Computed values

Formula; Space group; System; Functional; DOS within ~0.2 eV of EF [states/eV per atom]; E_strained − E_unstrained [meV per atom]; Average in-plane normal stress (+ tensile, − compressive) [GPa]
tungsten aluminum oxide WAlO4; Cmmm, No. 65; +3.6% biaxial strain in the (010) plane; r2SCAN; 0.165; 44.11; 18.32